Simulation summary

Task: estimate the DD-PBE0 on HSE06 geometries result for substitutional Fe on the Al site (FeAl) in wurtzite AlN (charge -1, spin 2, about Cs symmetry, nucleus: Fe with 4 N at 2.02 to 2.08 Å, part of the defect and with the most spin) (remark: transition-metal guests' couplings missed their lab check; the orbital term is left out, and may be large).
Answer: ⁵⁷Fe Fermi contact coupling -14.2 MHz and anisotropic ⁵⁷Fe hyperfine coupling constant b (A∥ = a + 2b) 5.73 MHz

Q: What does r2SCAN on HSE06 geometries give for substitutional Fe on the Ge site (FeGe) in rutile GeO₂ in P4₂/mnm (charge -1, spin 5/2, about D2h symmetry, nucleus: Fe with 6 O at 1.96 to 1.99 Å, part of the defect and with the most spin) (remark: transition-metal guests' couplings missed their lab check; the orbital term is left out, and may be large)?
A: The ⁵⁷Fe Fermi contact coupling is -16.7 MHz and the anisotropic ⁵⁷Fe hyperfine coupling constant b (A∥ = a + 2b) is -0.12 MHz.

Task: estimate the DD-PBE0 on HSE06 geometries result for substitutional Fe on the La site (FeLa) in A-type La₂O₃ (charge +2, spin 7/2, about Cs symmetry, nucleus: Fe with 4 O at 1.91 Å, part of the defect and with the most spin) (remark: transition-metal guests' couplings missed their lab check; the orbital term is left out, and may be large).
Answer: ⁵⁷Fe Fermi contact coupling -12.6 MHz and anisotropic ⁵⁷Fe hyperfine coupling constant b (A∥ = a + 2b) -0.03 MHz

Q: What does DD-PBE0 on HSE06 geometries give for a N–Fe defect pair (NO–FeGa) in beta-Ga₂O₃ in C2/m (charge +1, spin 5/2, on the Ga site with 6 O at a mean 2.00 Å and the O site with 3 Ga at a mean 1.87 Å, about Cs symmetry, nucleus: Fe with 5 O at 1.94 to 2.13 Å and 1 N at 2.09 Å, part of the defect and with the most spin) (remark: transition-metal guests' couplings missed their lab check; the orbital term is left out, and may be large)?
A: The ⁵⁷Fe Fermi contact coupling is -20.7 MHz and the anisotropic ⁵⁷Fe hyperfine coupling constant b (A∥ = a + 2b) is -0.26 MHz.